Calculated properties

With DFT-r2SCAN, we obtain for Zr2Cu (space group I4/mmm) a shear elastic modulus of 48 GPa and an elastic modulus (E) of 127 GPa.